Simulation summary

When strontium tetrafluoroborate (Sr(BF₄)₂) [#12] is calculated with r²SCAN, the B quadrupolar coupling constant CQ (absolute value) is 0.084 MHz and the highest zero-field quadrupole resonance frequency of the B nuclei is 0.048 MHz. When BaRhPdIn₂ [#129] is calculated with r²SCAN, the Vzz at the Ba nucleus is -0.99 ×10²¹ V/m², the Ba-site field-gradient asymmetry parameter is 0.00, the Ba quadrupolar coupling constant CQ (absolute value) is 5.66 MHz, the highest zero-field quadrupole resonance frequency of the Ba nuclei is 2.83 MHz, the Vzz at the Rh nucleus is -3.75 ×10²¹ V/m² and the Rh-site field-gradient asymmetry parameter is 0.00. When AgGa₂S₄ [#111] is calculated with r²SCAN, the Vzz at the S nucleus is -5.34 ×10²¹ V/m², the S-site field-gradient asymmetry parameter is 0.83, the S quadrupolar coupling constant CQ (absolute value) is 8.97 MHz and the highest zero-field quadrupole resonance frequency of the S nuclei is 4.97 MHz. We ran r2SCAN+rVV10 on C₁₀H₁₂O₄S [#4] and found that its mean Bader effective charge QB of C is 0.15 e, its mean Bader effective charge QB of H is 0.08 e, its mean Bader effective charge QB of O is -1.28 e and its mean Bader effective charge QB of S is 2.63 e. We ran r2SCAN+U on Mg₂FeO₄ [#65] and found that its me* along c is 0.87 m0, its electron effective mass along [100] is 2.0 m0 and its electron effective mass along b is 3.1 m0. When Na₉CeSi₄S₁₂ [#5] is calculated with r2SCAN shifted to the HSE06 gap, the n(589 nm) for E ⊥ bc is 1.91, the refractive index along the c axis at 589 nm is 1.98 and the refractive index n along [010] at λ = 589 nm is 1.98. We ran r²SCAN on 6H-CaAlSi [P63/mmc] and found that its Fermi-level density of states is 0.32 per eV per atom. When PdPt₂AuO₆ [#65] is calculated with r²SCAN, the absolute value of the spin moment μS at the Au site (SOC included) is 0.39 μ_B.